Within r2SCAN+rVV10, a neutral C atom on As's site in clean β2(2×4) reconstruction of InAs(001) (periodic surface cell, 2.96 nm²) (remark: a carrier lies partly on the slab's underside) is found to have a mean C–host bond length ⟨d⟩ at a site in the outermost atomic layer of 2.09 Å, a mean length of the C atom's bonds to the host (in the third atomic layer (a fourfold site)) of 2.21 Å, a mean length of the C atom's bonds to the host (in the third atomic layer (a threefold site next to one anion)) of 2.09 Å, a mean host–C bond length, layer 5 of 2.21 Å and a mean length of the C atom's bonds to the host (in the seventh atomic layer) of 2.22 Å.
Within DFT (r2SCAN), an O atom (bonded to 1 Ga and 2 Zn; 3.54 Å from the defect) at interstitial H (charge -1; as a hydroxyl; nearest metals Ga at 2.4 Å, Ga at 2.6 Å, Zn at 2.7 Å, Ga at 2.8 Å and Ga at 2.8 Å) in amorphous Ga-Zn oxide (Ga:Zn = 1:1) (remark: not checked against measurements; a learned potential made the glass; metals trap two of the electrons; without the cell's charged background, about 0.2 eV higher per unit of positive charge; with the core hole its sign may differ) is found to have an O 1s BE shift (initial state only) vs. mean O BE of the defect-free film of -0.08 eV and a ΔEB(O 1s, initial state) with respect to the same site in the defect-free cell of 0.31 eV.
The etch step (*N)2(*NH)Sn(NH2) + HCl(g) → (*N)2(*NH)SnCl + NH3(g) (HCl replacing NH2; Sn in place of the reacting Si atom) on β-Si3N4(0001) with 6.0 NH2 and 6.0 NH per nm² (1.50 nm² cell) was studied in HSE06-D3(BJ)//r2SCAN+rVV10 with a CCSD(T) cluster correction (remark: r2SCAN+rVV10 missed its lab check on barriers; a higher saddle may lie on the way; the saddle covers only a later part of the step; the saddle covers only part of the step), where its reverse barrier height measured from the adsorbed product state equals 0.33 eV.
Within HSE06+D3(BJ), an S vacancy with added H near the interface of amorphous Al2O3 on monolayer MoS2 (1.5 Å into the monolayer MoS2 from interface 1) (remark: one site in one model; not checked against measurements) is found to have a passivation energy relative to molecular H2, EF at mid-gap of single-layer MoS2, negative when exothermic of -0.56 eV.
Within optB88-vdW//rev-vdW-DF2, TiCl4(g) + 3 SiH3N(CH3)2(g) → TiSi(s) + 3 CH3NCH2(g) + 2 SiCl2(g) + 6 H2(g) (remark: this method missed its lab check, putting depositions too far uphill) is found to have a reaction energy (electronic) of 7.39 eV, a ΔG_rxn (200 °C, each gas at 1 bar) of 2.30 eV, a ΔG_rxn (300 °C, each gas at 1 bar) of 1.40 eV and a ΔG_rxn (400 °C, each gas at 1 bar) of 0.50 eV.
Within r2SCAN+rVV10//rev-vdW-DF2, the reaction SiCl4* → SiCl3* + Cl* on Si-terminated tetragonal WSi2(112) precovered with 4.0 N(CH3)2 per nm² (cell cross-section 1.24 nm^2) (remark: the same calculation in rev-vdW-DF2 missed its lab check on clean surfaces' barriers; the barrier may be too low, as DFT didn't follow the whole path) is found to have a barrier height from the adsorbed reactant to the transition state of 1.04 eV and a transition-state energy relative to the gas-phase reactant of 0.63 eV.
One impact of a neutral 75 eV Ar atom on bare Ru(0001) surface (0° off normal, aimed 0.1 Å from the uppermost Ru, initial line of flight 0.10 Å from top Ru and 1.48 Å from Ru at depth 2.0 Å, T_sub = 0 K) was studied in DFT (r2SCAN) (remark: not checked against measurements; not converged with the k-mesh; one trajectory, not a mean), where its E(relaxed slab) + E(departed species at rest) − E(initial slab) − E(free projectile) equals 5.93 eV.
Within r2SCAN ΔSCF, an In atom (neighbours O at 2.09, 2.09, 2.11, 2.15, 2.23 and 2.61 Å; nearest metal Ga at 3.23 Å) in amorphous In-Ga-Zn oxide (In:Ga:Zn = 2:3:1) (defect-free, quenched sample 7) (remark: not checked against measurements; a learned potential made the glass) is found to have an In 3d core-level shift (CLS) from the mean In binding energy in the pristine film of -0.25 eV.
Within DD-r2SCAN, the Sn-S pair (Sn_Si–S_O) in α-quartz silica (charge-state-specific ground-state geometry) (remark: not checked against measurements) is found to have a relaxation volume (charge state -1, electron reservoir at the VBM) of 52.1 Å3 and a relaxation volume in charge state -1 with the Fermi level at the conduction band minimum of 31.5 Å3.
An O atom (bonded to 3 In and 1 Ga; 3.96 Å from the defect) at interstitial H (charge -1; as a hydroxyl; nearest metals In at 2.7 Å, Zn at 2.7 Å, Zn at 2.7 Å, Ga at 2.9 Å and Zn at 3.0 Å) in amorphous In-Ga-Zn-O (In:Ga:Zn = 2:1:2) was studied in HSE06 on r2SCAN geometries (remark: such values missed their lab check; a learned potential made the glass; metals trap two of the electrons, and in HSE06 such forms are almost never as stable as charge +1; includes a lasting rearrangement of the glass), where its ¹⁷O QCC (C_Q) equals 3.31 MHz.
Within LAK on r2SCAN geometries, an O atom (bonded to 2 In and 1 Zn; to 3 In and 1 Zn without the defect; 1.43 Å from the defect) at interstitial H (charge -1; as a hydroxyl; nearest metals Zn at 2.5 Å, In at 2.5 Å, In at 2.7 Å, In at 2.8 Å and In at 3.0 Å) in amorphous In-Ga-Zn-O (In:Ga:Zn = 4:1:1) (remark: such values missed their lab check; a learned potential made the glass; metals trap two of the electrons, and in HSE06 such forms are almost never as stable as charge +1; includes a lasting rearrangement of the glass) is found to have a ¹⁷O QCC (C_Q) of 3.69 MHz.
Within r2SCAN+rVV10, 3-atom Fe cluster on a free-standing MoS2 monolayer with 1/16 of the top-layer S atoms removed (remark: this method missed its lab check; reactions weren't searched for, so a lower one may exist) is found to have a ΔE (surface-bond-breaking vs lowest-energy intact configuration) of -0.97 eV.
Al-site Re in Al7BN8 (Cm) (chemically ordered alloy, 4b site, 4 N neighbors, mean bond length 1.90 Å) was studied in DFT (r2SCAN) (remark: this charge state isn't settled), where its net atomic charge of Re from Bader analysis, defect charge state 0 equals 1.20 e, its net atomic charge of Re from Bader analysis, defect charge state -2 equals 0.18 e and its net atomic charge of Re from Bader analysis, defect charge state -3 equals -0.39 e.
Within HSE06 on r2SCAN geometries, an In atom (bonded to 6 O; 3.96 Å from the defect) at an O vacancy holding one H (charge +1; as H on metal; the missing O was bonded to 2 In and 2 Ga; nearest metals In at 1.9 Å, Ga at 2.0 Å, In at 2.1 Å, Ga at 2.9 Å and Ga at 3.6 Å) in amorphous InGaO_x (In/Ga = 2/1) (remark: such values missed their lab check, which had only other elements; a learned potential made the glass; includes a lasting rearrangement of the glass) is found to have a ¹¹⁵In nuclear quadrupole coupling constant (C_Q) of 150 MHz.
An O atom (bonded to 2 In, 1 Ga and 1 Zn; to 1 In, 1 Ga and 1 Zn without the defect; 2.57 Å from the defect) at interstitial H (charge -1; as H on metal; nearest metals In at 2.0 Å, In at 2.0 Å, Zn at 2.6 Å, Zn at 3.0 Å and Ga at 3.2 Å) in amorphous In-Ga-Zn-O (In:Ga:Zn = 5:1:3) was studied in DFT (r2SCAN) (remark: not checked against measurements; a learned potential made the glass; usually not the lowest form at this charge; without the cell's charged background, about 0.2 eV higher per unit of positive charge; with the core hole its sign may differ), where its O 1s BE shift (initial state only) vs. mean O BE of the defect-free film equals 0.32 eV and its ΔEB(O 1s, initial state) with respect to the same site in the defect-free cell equals -0.16 eV.
F trapped at a vacancy of V in VSi2 (P6222) was studied in DFT (r2SCAN) (remark: not checked against measurements), where its log₁₀ cv for 50% F trapping at 100 °C (cv in vacancies per host atom) equals -37.2, its log₁₀ cv for 50% F trapping at 400 °C (cv in vacancies per host atom) equals -21.1 and its log₁₀ cv for 50% F trapping at 800 °C (cv in vacancies per host atom) equals -13.6.